Calculated properties

Si(100)-(2×1), with one Cl on each dimer atom, etch step (*O)2(*SiCl)SiCl + HCl(g) → (*O)(*SiCl)SiCl2 + *OH (HCl breaking the Si-O back bond; O inserted in two of its back bonds), 1.18 nm² cell | transition-state theory on HSE06-D3(BJ)//r2SCAN+rVV10 with a CCSD(T) cluster correction (remark: r2SCAN+rVV10 missed its lab check on barriers) | common logarithm of the rate in s⁻¹ per empty site for crossing the barrier from the gas at 1 Torr and 25 °C: -24.5 | common logarithm of the rate in s⁻¹ per empty site for crossing the barrier from the gas at 1 Torr and 250 °C: -12.9 | common logarithm of the rate in s⁻¹ per empty site for crossing the barrier from the gas at 1 Torr and 600 °C: -6.5 | log10 of the rate constant in s⁻¹ for passage from the adsorbed state through the TS at 25 °C: -18.7 | log10 of the rate constant in s⁻¹ for passage from the adsorbed state through the TS at 250 °C: -6.3
amorphous SiO2 with 4.1 F per nm², etch step (*O)SiF3 + CH3F(g) → *OCH3 + SiF4(g) (CH3F breaking the last Si-O back bond; once the site has reacted with 1 HF), at the Si that starts bonded to F at 1.56, F at 1.57, F at 1.57 and O at 1.61 Å, whose 1.61 Å bond breaks, 1.45 nm² cell | transition-state theory on rev-vdW-DF2//r2SCAN+rVV10 (remark: r2SCAN+rVV10 missed its lab check on barriers; one patch of a glass that a learned potential made; one site of one small amorphous model; the surface is metastable, as it has a lower form) | common logarithm of the rate in s⁻¹ per empty site for crossing the barrier from the gas at 1 Torr and 25 °C: -32.9 | common logarithm of the rate in s⁻¹ per empty site for crossing the barrier from the gas at 1 Torr and 250 °C: -18.2 | common logarithm of the rate in s⁻¹ per empty site for crossing the barrier from the gas at 1 Torr and 600 °C: -10.1 | log10 of the rate constant in s⁻¹ for passage from the adsorbed state through the TS at 25 °C: -24.7
adsorbate-free Ge(001)-(2×1), reaction PH3(g) → PH2* + H* (dissociative adsorption; PH2 goes to the Si atom and H to the Ge atom) at the two atoms of one dimer (bare Ge and bare Si), 2.56 nm² supercell | transition-state theory on HSE06-D3(BJ)//r2SCAN+rVV10 (remark: r2SCAN+rVV10 missed its lab check on barriers) | lg(r/s⁻¹) per free surface site, gas → TS, 1 Torr, 500 °C: 4.7 | common logarithm of the rate constant in s⁻¹ for the adsorbed reactant to cross the barrier at 300 °C: 5.2 | common logarithm of the rate constant in s⁻¹ for the adsorbed reactant to cross the barrier at 400 °C: 6.3 | common logarithm of the rate constant in s⁻¹ for the adsorbed reactant to cross the barrier at 500 °C: 7.1
adsorbate-free Ge(001)-(2×1), reaction PH3(g) → PH2* + H* (dissociative adsorption) at the two atoms of one dimer (bare Ge and bare Ge), 2.56 nm² supercell | transition-state theory on RPBE//r2SCAN+rVV10 (remark: r2SCAN+rVV10 missed its lab check on barriers) | lg(r/s⁻¹) per free surface site, gas → TS, 1 Torr, 300 °C: -2.1 | lg(r/s⁻¹) per free surface site, gas → TS, 1 Torr, 400 °C: -1.5 | lg(r/s⁻¹) per free surface site, gas → TS, 1 Torr, 500 °C: -1.0 | common logarithm of the rate constant in s⁻¹ for the adsorbed reactant to cross the barrier at 300 °C: 5.4 | common logarithm of the rate constant in s⁻¹ for the adsorbed reactant to cross the barrier at 400 °C: 6.4 | common logarithm of the rate constant in s⁻¹ for the adsorbed reactant to cross the barrier at 500 °C: 7.1
clean Si₀.₂₅Ge₀.₇₅(001)-(2×1) at the in-plane lattice constant of Si (−3.0% strain), reaction SiH3CH3(g) → SiH2CH3* + H* (dissociative adsorption) at the two atoms of one dimer (bare Si and bare Si), 2.36 nm² supercell | transition-state theory on rev-vdW-DF2//r2SCAN+rVV10 (remark: r2SCAN+rVV10 missed its lab check on barriers; one random arrangement of the alloy) | lg(r/s⁻¹) per free surface site, gas → TS, 1 Torr, 300 °C: 1.5 | lg(r/s⁻¹) per free surface site, gas → TS, 1 Torr, 400 °C: 1.6 | lg(r/s⁻¹) per free surface site, gas → TS, 1 Torr, 500 °C: 1.6 | common logarithm of the rate constant in s⁻¹ for the adsorbed reactant to cross the barrier at 300 °C: 8.8 | common logarithm of the rate constant in s⁻¹ for the adsorbed reactant to cross the barrier at 400 °C: 9.3 | common logarithm of the rate constant in s⁻¹ for the adsorbed reactant to cross the barrier at 500 °C: 9.7
NH₂/NH-terminated β-Si₃N₄(0001) (6.0 NH₂/nm², 6.0 NH/nm²), etch step (*N)SnF3 + HF(g) → *NH + SnF4(g) (HF breaking the last Sn-N back bond; once the site has reacted with 2 HF; Sn in place of the reacting Si atom; the site also has a dative bond to *NH; the site also has a dative bond to *NH2), cell area 1.50 nm² | transition-state theory on r2SCAN+rVV10 (remark: this method missed its lab check on barriers; the products lie above the transition state) | common logarithm of the rate in s⁻¹ per empty site for crossing the barrier from the gas at 1 Torr and 250 °C: -1.0 | common logarithm of the rate in s⁻¹ per empty site for crossing the barrier from the gas at 1 Torr and 600 °C: 0.4 | log10 of the rate constant in s⁻¹ for passage from the adsorbed state through the TS at 25 °C: -5.8 | log10 of the rate constant in s⁻¹ for passage from the adsorbed state through the TS at 250 °C: 2.0 | log10 of the rate constant in s⁻¹ for passage from the adsorbed state through the TS at 600 °C: 6.1
HfF4(100), ligand transfer F* + B(CH3)3 → CH3* + BF(CH3)2, which hands CH3 to a top Hf atom (originally bonded to 6 F), 1.52 nm² cell | transition-state theory on rev-vdW-DF2//r2SCAN+rVV10 (remark: r2SCAN+rVV10 missed its lab check on barriers; the products lie above the transition state) | log10 of the pseudo-first-order rate constant in s⁻¹ per free site, from the gas at 1 Torr and 150 °C: -5.1 | log10 of the pseudo-first-order rate constant in s⁻¹ per free site, from the gas at 1 Torr and 250 °C: -4.2 | log10 of the pseudo-first-order rate constant in s⁻¹ per free site, from the gas at 1 Torr and 350 °C: -3.7 | lg(k/s⁻¹) at 150 °C, reactant already adsorbed: 4.6 | lg(k/s⁻¹) at 250 °C, reactant already adsorbed: 5.7 | lg(k/s⁻¹) at 350 °C, reactant already adsorbed: 6.5
4H-SiC(0001) with all surface Si atoms passivated by one OH each, etch step (*C)3Si(OH) + HF(g) → (*C)3SiF + H2O(g) (HF replacing OH), cell area 0.98 nm² | transition-state theory on HSE06-D3(BJ)//r2SCAN+rVV10 with a ωB97M-V cluster correction (remark: r2SCAN+rVV10 missed its lab check on barriers; on the hexagonally stacked one of this polytype's two terraces) | common logarithm of the rate in s⁻¹ per empty site for crossing the barrier from the gas at 1 Torr and 25 °C: -18.1 | common logarithm of the rate in s⁻¹ per empty site for crossing the barrier from the gas at 1 Torr and 250 °C: -9.6 | common logarithm of the rate in s⁻¹ per empty site for crossing the barrier from the gas at 1 Torr and 600 °C: -5.0 | log10 of the rate constant in s⁻¹ for passage from the adsorbed state through the TS at 25 °C: -14.5 | log10 of the rate constant in s⁻¹ for passage from the adsorbed state through the TS at 250 °C: -3.1 | log10 of the rate constant in s⁻¹ for passage from the adsorbed state through the TS at 600 °C: 2.9